Crystal, Case, Method, Remark, Result
"hydroxylated α-cristobalite SiO₂(101) (single silanols, 4.9 OH/nm²)", "band of the antisymmetric C-H stretch of CH3 bonded to O (2 modes per cell) at the reacting site after the step O-H* + Hf(MeCp)2Me(OMe) → O-Hf(MeCp)2(OMe)* + CH4, 1.6 nm² supercell", rev-vdW-DF2, the product may have lower forms, mean length of the bonds involved in the stretch 1.104 Å
otherwise H-covered Si(110), "band of the Si-Cl stretch of Cl bonded to Si (mixed with the motion of the slab's own bonds; 2 modes per cell) at the reacting site after the step SiH2Cl2(g) → SiH2Cl* + Cl* (at two bonded surface atoms (bare Si and bare Si)), 1.3 nm² cell", rev-vdW-DF2, the product may have lower forms, mean length of the bonds involved in the stretch 2.087 Å
"Ge(111), with one H on each top Ge atom", "band of the symmetric Hf-Cl stretch of Cl bonded to Hf (one mode per cell) at the reacting site after the step Ge-H* + HfCl4 → Ge-HfCl3* + HCl, 1.2 nm² cell", PBEsol, the product may have lower forms, mean length of the bonds involved in the stretch 2.294 Å
β-phase Si₃N₄ (0001) surface with areal densities of 6.0 NH₂/nm² and 6.0 NH/nm², "band of the antisymmetric Si-N stretch of NH bonded to two Si (one mode per cell) at the reacting site after the step N-H* + SiMe3(NMe2) → N-SiMe2(NMe2)* + CH4, 1.5 nm² supercell", r2SCAN+rVV10, the product may have lower forms, mean length of the bonds involved in the stretch 1.718 Å; longitudinal Cartesian force constant between the bonded atoms 19.8 eV/Å²; contrib. of named motion to band 66 %